Calculated properties

At the DFT-r2SCAN level, FeNiB₂ (iron nickel boride) [P2₁/m] (+0.75% axial strain in the [100] direction) shows a D(E) averaged from about 0.2 eV below to about 0.2 eV above EF of 0.315 states/eV per atom. At the DFT-PBE level, TiNbC₂ (titanium niobium carbide) [R3̄m] shows a D(E) averaged from about 0.2 eV below to about 0.2 eV above EF of 0.322 states/eV per atom and a Fermi-surface average of vF of 6.105 10⁵ m/s. According to DFT-PBE, B2 MgAg (pressure: 2 GPa) has a D(E) averaged from about 0.2 eV below to about 0.2 eV above EF of 0.270 states/eV per atom and a Fermi-surface average of vF of 13.33 10⁵ m/s. At the PBE+D3(BJ) level, SbGaSe₂Te [Cm] (+3.6% axial strain along [001] at fixed cross-section) (remark: doubtful) shows a D(E) averaged from about 0.2 eV below to about 0.2 eV above EF of 0.151 states/eV per atom. According to MS2, the Li-Mg-In compound Li₂MgIn [Fm3̄m] has a D(E) averaged from about 0.2 eV below to about 0.2 eV above EF of 0.301 states/eV per atom and a Fermi-surface average of vF of 10.11 10⁵ m/s. According to PW91, 1T-FeCl₂ has a D(E) averaged from about 0.2 eV below to about 0.2 eV above EF of 0.775 states/eV per atom, a Fermi-surface average of vF of 1.555 10⁵ m/s, a spin polarisation in the vicinity of the Fermi level of -100 % and a largest single-site spin moment (m_max) of 3.581 μB. Experimentally, FeCl2 (R-3m) has an ordered moment of 4.2 μB (for Fe, 4.2 K). At the optB88-vdW level, the Ni-Cu-Sn compound Ni₃Cu₃Sn₂ [Pm] (-3% (001) biaxial strain) shows a D(E) averaged from about 0.2 eV below to about 0.2 eV above EF of 0.484 states/eV per atom. At the DFT-PBE level, orthorhombic NiGe [Pnma] shows a D(E) averaged from about 0.2 eV below to about 0.2 eV above EF of 0.304 states/eV per atom. At the LDA (VWN) level, the Ti-V-Pt compound Ti₂VPt [Fm3̄m] shows a D(E) averaged from about 0.2 eV below to about 0.2 eV above EF of 1.114 states/eV per atom, a Fermi-surface average of vF of 2.315 10⁵ m/s and a largest single-site spin moment (m_max) of 0.001 μB. At the DFT-PBE level, Pb₂TiNbO₆ (lead titanium niobium oxide) [P4/mmm] shows a D(E) averaged from about 0.2 eV below to about 0.2 eV above EF of 0.254 states/eV per atom, a spin polarisation in the vicinity of the Fermi level of 2.81 % and a largest single-site spin moment (m_max) of 0.076 μB. According to DFT-PBEsol, the Mn-Fe-Pd-Ni compound MnFePdNi₅ [Immm] (+1.2% (010) biaxial strain) has a D(E) averaged from about 0.2 eV below to about 0.2 eV above EF of 0.758 states/eV per atom, a spin polarisation in the vicinity of the Fermi level of -37.75 %, a largest single-site spin moment (m_max) of 3.235 μB, an energy difference ΔE with respect to the unstrained lattice of 3.948 meV atom⁻¹ and an average in-plane normal stress (+ tensile, − compressive) of 4.646 GPa. At the DFT (LDA) level, the Ir-Rh-Ni-Al compound IrRhNiAl₃ [P3m1] shows a D(E) averaged from about 0.2 eV below to about 0.2 eV above EF of 0.523 states/eV per atom.